{"formula": "ordered Rb0.8K0.2I", "sg": "I4/mmm", "case": "(100) surface plane, film 10.2 angstroms in thickness", "xc": "DFT-LDA", "valence band maximum below the vacuum level [eV]": 5.47}
{"formula": "molybdenum ditelluride", "sg": "P6_3mc", "case": "two-dimensional structure, number of layers: 1", "experimental value": "MoTe2 (P63/mmc): ionisation energy 4.9 eV ((0001) face, photoemission)", "xc": "HISS", "valence band maximum below the vacuum level [eV]": 5.33}
{"formula": "Al2BPAs2", "sg": "P3m1", "case": "(11-20) surface plane, film 7.5 angstroms in thickness", "xc": "r2SCAN meta-GGA", "valence band maximum below the vacuum level [eV]": 5.39}
{"formula": "InGa2P2Sb", "sg": "Cm", "case": "(010) surface plane, film 6.2 angstroms in thickness", "xc": "HSE06 hybrid DFT", "valence band maximum below the vacuum level [eV]": 5.50}
{"formula": "ordered Hf0.5Zr0.5SSe", "sg": "C2/m", "case": "two-dimensional structure, 5-layer-thick film", "xc": "optB88-vdW", "valence band maximum below the vacuum level [eV]": 6.16}
{"formula": "Li2BaSiTe4", "sg": "I-42m", "case": "(100) surface plane, film 7.5 angstroms in thickness", "xc": "HSEsol", "valence band maximum below the vacuum level [eV]": 6.15}
{"formula": "yttrium tantalate", "sg": "Pmn2_1", "case": "(100) surface plane, film 10.6 angstroms in thickness", "xc": "r2SCAN meta-GGA", "remark": "doubtful: the cells may differ in a second way, such as a distortion that only some of them made, so their differences needn't come from the stated change", "valence band maximum below the vacuum level [eV]": 5.94}
{"formula": "Ga3AlBAs5", "sg": "Cm", "case": "(010) surface, 7.7 Å film", "xc": "WC", "valence band maximum below the vacuum level [eV]": 5.06}
{"formula": "BaThSb2 (barium thorium antimonide)", "sg": "R-3m", "case": "(11-20) surface plane, film 9.2 angstroms in thickness", "xc": "HSE06 hybrid DFT", "valence band maximum below the vacuum level [eV]": 3.85}
{"formula": "InGa5Se5S", "sg": "Cm", "case": "two-dimensional structure, 2-layer-thick film", "xc": "rVV10", "remark": "doubtful", "valence band maximum below the vacuum level [eV]": 5.52}
{"formula": "SrAgBiSe3 (strontium silver bismuth selenide)", "sg": "P2_1/m", "case": "(010) surface plane, film 4.2 angstroms in thickness", "xc": "HLE17", "valence band maximum below the vacuum level [eV]": 6.30}
{"formula": "Ta2AlO6 (tantalum aluminum oxide)", "sg": "P4_2/mnm", "case": "(100) surface plane, film 9.3 angstroms in thickness", "xc": "HSE03", "valence band maximum below the vacuum level [eV]": 5.35}
{"formula": "Ca2PbI6 (calcium lead iodide)", "sg": "P-31m", "case": "two-dimensional structure, number of layers: 1", "xc": "HISS+SOC", "valence band maximum below the vacuum level [eV]": 7.19}
{"formula": "KLaS2", "sg": "R-3m", "case": "(11-20) surface, 12.7 Å film", "xc": "optB88-vdW", "valence band maximum below the vacuum level [eV]": 4.50}
{"formula": "calcium iodide", "case": "Se_I in a sheet, site fraction 1/24", "xc": "HISS", "remark": "doubtful", "valence band maximum below the vacuum level [eV]": 7.71}
{"formula": "Cs2TiBr5I", "sg": "I4mm", "case": "(100) surface, 11.5 Å film", "xc": "r2SCAN meta-GGA", "valence band maximum below the vacuum level [eV]": 6.33}